{"formula": "Ba2Pt6GaAs", "sg": "R-3m", "xc": "PBEsol", "density of states within about 0.2 eV of the Fermi level [states/eV per atom]": 0.437, "shear modulus (Hill average) [GPa]": 28.90, "Young's modulus (Hill average) [GPa]": 80.10, "elastic constant C11 [GPa]": 184.7, "elastic constant C12 [GPa]": 90.88, "elastic constant C13 [GPa]": 88.40}
{"formula": "B8 AlP", "case": "arsenic at the aluminum position (As(Al)), 1 out of 18", "xc": "mBEEF", "remark": "doubtful: it includes the strain energy of another functional's geometry", "substitution energy [eV]": 1.9}
{"formula": "Cd2ZnSSe2", "sg": "Cmc21", "xc": "r2SCAN", "volume [Å³/atom]": 25}
{"formula": "FeBi2(101) surface", "sg": "No. 140", "case": "8.7 Å thick film", "xc": "PBEsol", "density of states within about 0.2 eV of the Fermi level [states/eV per atom]": 0.953, "spin polarisation near the Fermi level [%]": -51.67}
{"formula": "BaCoNiP2", "sg": "I-4m2", "case": "(100) surface, 7.6 Å film", "xc": "HSE06", "work function [eV]": 3.6}
{"formula": "AlSiTe", "sg": "No. 166", "case": "freestanding sheet, 2 layers thick", "xc": "HSE06", "electron affinity [eV]": 3.2}
{"formula": "CrMn3S6", "sg": "No. 148", "xc": "r2SCAN+rVV10", "density of states within about 0.4 eV of the Fermi level [states/eV per atom]": 0.382, "spin polarisation near the Fermi level [%]": 95.40, "largest spin moment on one atom [μB]": 4.120}
{"formula": "HfTi2NbN4", "sg": "No. 65", "case": "boron at the nitrogen position (B(N)) (next to 2 Hf, 2 Nb and 2 Ti), 1 out of 16", "xc": "r2SCAN", "remark": "doubtful: two programs disagree under PBEsol", "substitution energy [eV]": 2.0}
{"formula": "VTaCSe2", "case": "bromine at the selenium position (Br(Se)) (next to 3 Ta) in a sheet, dopant: Br, 25%", "xc": "LDA", "remark": "doubtful", "work function [eV]": 4.4}
{"formula": "Ba3Ag2", "sg": "No. 148", "case": "gold at the silver position (Au(Ag)), 1 out of 12", "xc": "HISS", "density of states within about 0.4 eV of the Fermi level [states/eV per atom]": 0.842}
{"formula": "wolframite-type MgMoO4(110) surface", "case": "10.9 Å thick film", "xc": "r2SCAN+rVV10", "ionization energy [eV]": 7.6}
{"formula": "Mo7CrN8", "sg": "No. 156", "case": "tungsten at the molybdenum position (W(Mo)) (site 3 of 3), 1 out of 14", "xc": "TM", "remark": "doubtful: it includes the strain energy of another functional's geometry", "substitution energy [eV]": 0.4}
{"formula": "CaRuP", "case": "(100)-oriented film, thickness ≈ 12 Å, indices referred to the ordered cell, La substituted for the outermost Ca", "xc": "HSE06", "density of states within about 0.2 eV of the Fermi level [states/eV per atom]": 0.340}
{"formula": "CaYAgAl(110) surface", "sg": "No. 216", "case": "10.2 Å thick film", "xc": "PBEsol", "surface energy [J/m2]": 0.9}
{"formula": "CrTi2Ge2", "sg": "No. 127", "case": "tungsten at the titanium position (W(Ti)), 1 out of 12", "xc": "HSE06", "substitution energy [eV]": 1.9}
{"formula": "ordered Sn0.5Ge0.5(10-10) surface", "sg": "No. 194", "case": "11.2 Å thick hydrogen-passivated film", "xc": "optB88-vdW", "remark": "doubtful: it includes the strain energy of another functional's geometry", "surface energy relative to the bulk and H2 molecules [J/m²]": 0.505}
{"formula": "ordered Cd0.5Mg0.25Zn0.25S0.25Te0.75", "sg": "No. 8", "xc": "r2SCAN", "volume [Å³/atom]": 31}
{"formula": "YV2Pd9", "sg": "No. 123", "case": "neutral vacancy on the palladium sublattice (v(Pd)) (site 1 of 4), cell size N_atoms = 24", "xc": "PBEsol", "largest shift of a host atom [Å]": 0.018}
{"formula": "Zr6RhSn", "sg": "Pm-3", "case": "Cu substituting for Rh, 1 in 4", "xc": "PBEsol", "density of states within about 0.4 eV of the Fermi level [states/eV per atom]": 1.034}
{"formula": "ordered W0.75Mo0.25Se0.75Te1.25", "sg": "No. 156", "case": "scandium at the tungsten position (Sc(W)) (next to 6 Se), 1 out of 9", "xc": "r2SCAN+rVV10", "substitution energy [eV]": -1.9}
{"formula": "Zr3Zn3N", "sg": "No. 227", "case": "arsenic at the zinc position (As(Zn)) (6-fold site), 1 out of 12", "xc": "HSE12s", "density of states within about 0.4 eV of the Fermi level [states/eV per atom]": 0.490}
{"formula": "CdCuSi2P4", "sg": "No. 82", "xc": "r2SCAN+D3(BJ)", "density of states within about 0.4 eV of the Fermi level [states/eV per atom]": 0.447, "energy of mixing from CuSiP2 and CdSiP2 in the I-42d structure [meV/atom]": 39.22}
{"formula": "MnCr2S4", "sg": "P-1", "case": "neutral S vacancy (4-fold site), 28-atom cell, from the pure elements", "xc": "LDA", "remark": "doubtful: it includes the strain energy of another functional's geometry", "formation energy [eV]": 2.9}
{"formula": "Pt2Cu5Ge", "sg": "No. 55", "case": "neutral copper-on-platinum antisite defect (Cu(Pt)), cell size N_atoms = 32", "xc": "r2SCAN", "mean outward shift of the defect site's first shell of neighbours [Å]": -0.034, "largest shift of a host atom [Å]": 0.076}